r2SCAN predicts that Sc3AlN4 (space group No. 47) ((100) in-plane biaxial strain of -0.75%) has a lowest optical phonon at the zone centre (negative if imaginary) of 43.12 cm⁻¹.
PET-OMAD-S (machine-learned potential) predicts that SiPdGe (space group P4/nmm) has a lowest optical phonon at the zone centre (negative if imaginary) of -127.7 cm⁻¹.